Computed values

Q: What does LDA give for a sheet of MgSn3O4 (remark: doubtful)?
A: The E_vac − E_CBM is 2.83 eV.